formula & symmetry & theory & D_calc [g/cm3] & E_compound − E_competing phases [meV/atom] & cohesive energy Ec [eV per atom] & D(EF) [per eV per atom] & experiment \\
\hline
orthorhombic Cu₂SiTe₃ & Imm2 & r²SCAN & 5.72 & 25 & 3.32 & 0.12 & Cu2SiTe3 (cubic or tetragonal): density 5.47 g/cm³ (300 K) \\